According to CCSD(T)//ωB97X-D3(BJ), gaseous dmamp (name: 1-dimethylamino-2-methyl-2-propoxyl radical) has an electron affinity E(optimized neutral) − E(optimized anion) of 2.07 eV. At the PBE0-D3(BJ)//ωB97X-D3(BJ) level, gaseous O3 (name: ozone) (remark: this method's mean absolute error is over its lab check's limit) shows an electron affinity E(optimized neutral) − E(optimized anion) of 2.33 eV. At the rev-vdW-DF2 level, adsorbed AlI3 on Al/Rh-terminated RhAl(110) (remark: some starts fell apart, so it may be short-lived) shows an adsorption-induced change in zero-point energy of 0.01 eV, a sum of net atomic Bader charges over the adsorbate of 0.27 e, a ΔΦ upon adsorption (1 adsorbate per 1.01 nm²) of -0.35 eV and an upper end of the adsorbate's harmonic vibrational spectrum of 326 cm^-1. According to PBE0-D3(BJ)//ωB97X-D3(BJ), the gas-phase dissociative electron attachment e⁻ + SiOI2 → SiOI⁻ + I (remark: not checked against measurements) has a 0 K thermochemical limit for the reaction of -0.48 eV. According to HISS, interstitial H near the interface of SiO2 on 4H-SiC(1-100) (2.0 Å into the 4H-SiC from interface 1, bonded to 1 C + 1 Si at charge +1, bonded to 1 C at charge -1) (remark: one site in one model; the same calculation in HSE06 missed its lab check) has a U_eff = E(q+1) + E(q−1) − 2E(q) at q = 0 of -0.33 eV. At the DFT (r2SCAN) level, a Ca-for-Hf substitution (CaHf) in monoclinic hafnium oxide (net spin 0 μB at charge 0 and 1 μB at charge -1, in a metastable form at charge -1) (remark: one charge is never the lowest (negative U); the carrier changes its orbital on the way; one vibration describes it poorly; the host also self-traps holes; from an extrapolated curve; such barriers missed their lab check, and real ones can be far lower) shows a classical hole trapping barrier from configuration-coordinate potential energy curves, defect charge -1 before capture of 0.93 eV and a nonradiative hole capture barrier in the Marcus approximation, charge state -1 before capture of 0.72 eV. At the r²SCAN+rVV10//rev-vdW-DF2 level, the reaction Rh(cod)(Cp)* + O* → Rh(cyclo[CCHCHCHCH])(cod)* + OH* on Rh(111) (cod: 1,5-cyclooctadiene) (remark: the same calculation in rev-vdW-DF2 missed its lab check; the slab's lower magnetic state isn't used) shows an activation barrier with respect to the separately adsorbed reactants of 1.23 eV. At the LAK ΔSCF on r²SCAN geometries level, a metal with a share of the trapped electrons at an O vacancy (charge 0) in non-crystalline In–Ga–Zn oxide with [In]:[Ga]:[Zn] = 1:3:2 (remark: not checked against measurements; a learned potential made the glass) shows an In 3d core-level binding energy shift relative to the In average in the defect-free film (maximum over 7 sites where the atom is In) of 0.10 eV, an In 3d XPS BE shift variability between sites where the probed atom is In (1 SD, n = 7) of 0.24 eV, a Zn 2p XPS binding-energy shift from the element's average in the defect-free film (mean over 4 Zn-occupied sites) of -0.14 eV, a min. ΔBE(Zn 2p) (4 Zn sites, vs. mean Zn BE of the defect-free film) of -0.21 eV, a Zn 2p core-level binding energy shift relative to the Zn average in the defect-free film (maximum over 4 sites where the atom is Zn) of -0.02 eV and a Zn 2p XPS BE shift variability between sites where the probed atom is Zn (1 SD, n = 4) of 0.08 eV. According to RPBE//rev-vdW-DF2, adsorbed SiH2I2 on Co/Si-terminated CoSi2(110) (remark: the same calculation in rev-vdW-DF2 missed its lab check) has an E_ad (negative = bound) of 0.03 eV and a formation energy taking HI(g), SiH4(g) and H2(g) as reference states of -1.20 eV. At the r²SCAN+rVV10 level, a rearranged configuration of F-bearing a-SiO2 after HF adsorption at 0.7 molecules/nm² (1.45 nm² cell) (remark: a rebuilt layer, which a real surface needn't reach; one patch of a glass that a learned potential made) shows a back bonds broken per computational cell of 1. At the r²SCAN-D4//ωB97X-D3(BJ) level, the gas-phase dissociative ionization e⁻ + SnPhCl3 → SnCl3 + Ph⁺ + 2 e⁻ (remark: not checked against measurements) shows a 0 K thermochemical limit for the reaction of 11.18 eV. According to HSE06 ΔSCF on r²SCAN+rVV10 geometries, a Si atom (in C4H13N2Si; bonded to H and 2 N, and to Si of the surface) of the adsorbed product of the step Si-H* + SiH(NMe2)3 → Si-SiH(NMe2)2* + HNMe2 on silicon (100) surface in the 2×1 reconstruction with one hydrogen atom bonded to each dimer atom (coverage 0.85 per nm²) (remark: not checked against measurements; the product may have lower forms) has a core-level Si 2p3/2 binding-energy shift (relative to Si bonded to H and 3 N in gaseous SiH(NMe2)3) of -1.19 eV. According to harmonic transition-state theory on rev-vdW-DF2, CH3NC(CH3)NC* → CH2NC(CH3)NC* + H* on Ni(111) (remark: this method missed its lab check on barriers) has a log10(k_1/s⁻¹), forward step, T = 200 °C of 5.8, a log10(k_1/s⁻¹), forward step, T = 300 °C of 6.9, a log10(k_1/s⁻¹), forward step, T = 400 °C of 7.8 and a 300 °C reverse rate constant per site at unit coverages, log10(k/s⁻¹) of 6.8. At the DFT (LDA) level, polar orthorhombic (Pca21) Hf0.5Zr0.5O2 with Sn on 6.25% of the cation sites ((001) film at -2% biaxial strain, one quasi-random Hf15Zr15Sn2O64 cell, single domain, axis 1 the long one and 3 along the polarization as counted from fluorite) (remark: not checked against measurements) shows an elastic constant C44 of 95 GPa, an elastic constant C55 of 104 GPa and an elastic constant C66 of 152 GPa. According to B2GP-PLYP-D3(BJ)//ωB97X-D3(BJ), the gas-phase dissociative electron attachment e⁻ + SiI(OMe)3 → Si(OMe)3⁻ + I (remark: not checked against measurements) has a 0 K thermochemical limit for the reaction of 2.30 eV. At the r²SCAN+rVV10//rev-vdW-DF2 level, CH3N(C)CH2 adsorbed on W(110) (remark: the same calculation in rev-vdW-DF2 missed its lab check) shows a formation energy taking CH4(g), NH3(g) and H2(g) as reference states of 2.28 eV. At the r²SCAN on r²SCAN+rVV10 geometries level, an Al atom (in CH3Al; bonded to C, and to 3 Ru of the surface) of reacted AlMe3 (split into CH3Al (on Ru) and 2 × CH3 (on Ru)) on clean Ru(0001) surface (coverage 0.99 per nm²) (remark: other products may be lower) shows a Bader charge on Al in the ground state of 1.78 e, a Bader charge on Al in the core-hole state, including the charge of the hole of 0.78 e and a Bader electrons gained by the adsorbate upon core-hole creation (overestimates the charge transfer) of 1.83. According to DFT (r2SCAN), an O atom (bonded to 1 Ga and 3 Zn; 3.11 Å from the defect) at an O vacancy holding one H (charge +1; as H on metal; the missing O was bonded to 1 In, 1 Ga and 2 Zn; nearest metals Zn at 1.9 Å, Zn at 2.0 Å, Ga at 2.9 Å, Ga at 3.0 Å and In at 3.7 Å) in non-crystalline In–Ga–Zn oxide with [In]:[Ga]:[Zn] = 4:2:3 (remark: not checked against measurements; a learned potential made the glass; includes a lasting rearrangement of the glass; without the cell's charged background, about 0.2 eV higher per unit of positive charge; with the core hole its sign may differ) has an O 1s XPS binding energy shift (initial-state approximation) referenced to the mean of all O sites in the defect-free film of 0.44 eV and an initial-state oxygen 1s core-electron binding energy minus that of the same atom without the defect of -0.03 eV. At the LDA on r²SCAN geometries level, the twin-like I3 (T2) stacking fault on (0001) planes in cadmium selenide (CdSe) (space group P6_3mc) shows a fault-induced potential step ΔV (electron potential energy), crossing towards the cation face of -0.037 eV. According to harmonic transition-state theory on rev-vdW-DF2, CH3CHCHC* → CH2CHCHC* + H* on Mo(110) (remark: this method missed its lab check on barriers) has a log10(k_1/s⁻¹), forward step, T = 200 °C of 8.8, a log10(k_1/s⁻¹), forward step, T = 300 °C of 9.5, a log10(k_1/s⁻¹), forward step, T = 400 °C of 10.0 and a 300 °C reverse rate constant per site at unit coverages, log10(k/s⁻¹) of 3.4. At the r²SCAN + T-matrix and Boltzmann transport level, Cu on Mg's site in MgO (space group Fm-3m) (charge -1, no free-carrier scattering, 1e20 defects/cm³) (remark: this method missed its lab check on dopants that give free carriers; the defect's scattering is probably a little low) shows a mean phonon-defect scattering rate at 2 THz (force-constant perturbation only) of 0.28 ns⁻¹, a mean phonon-defect scattering rate at 3 THz (force-constant perturbation only) of 1.4 ns⁻¹, a mean phonon-defect scattering rate at 4 THz (force-constant perturbation only) of 7.3 ns⁻¹, a mean phonon-defect scattering rate at 6 THz (force-constant perturbation only) of 92 ns⁻¹, a mean phonon-defect scattering rate at 8 THz (force-constant perturbation only) of 72 ns⁻¹ and a mean phonon-defect scattering rate at 12 THz (force-constant perturbation only) of 100 ns⁻¹. According to transition-state theory on rev-vdW-DF2//r²SCAN+rVV10, the reaction Ru(tmm)(CO)3 → Ru(tmm)(CO)2* + CO (Ru(tmm)(CO)3 = tricarbonyl(trimethylenemethane)ruthenium) at a full inhibitor layer of bis(dimethylamino)dimethylsilane (bound by SiMe2(NMe2)2 + H* → SiC4H12N* + C2H7N; 3.1 per nm²) on amorphous Ta2O5 surface with an OH density of 4.7 nm⁻² (1.27 nm² cell, gas at 10 Pa) (remark: not checked against measurements; from a constrained structure, not a true saddle; one patch of a glass that a learned potential made; the final products' energy is unknown; the slab has a lower form; with estimated vibrations) has a log10(net TOF / s⁻¹) at 150 °C, without competing reactions of -51.7, a log10(net TOF / s⁻¹) at 250 °C, without competing reactions of -42.0 and a log10(net TOF / s⁻¹) at 350 °C, without competing reactions of -35.4. According to hybrid DFT (HSE06), Pca2₁ ZrO2 with 6.25% Gd on cation sites and 3.12% F on anion sites (stress-free, one quasi-random Zr30Gd2O62F2 cell) (remark: not checked against measurements; 4f levels left out) has a computed band gap E_g (counting any defect levels) of 5.58 eV. According to HSE06 on r²SCAN+rVV10 geometries, cation-deficient wurtzite Al0.75Sc0.25N with 4.17% of cation sites vacant to compensate Si on 12.5% of cation sites (stress-free, one quasi-random Al28Sc12Si6N48 cell, lowest unconstrained path found for polarization reversal in 48 formula units) (remark: not checked against measurements) has a polarisation switching barrier of 63.0 meV per formula unit.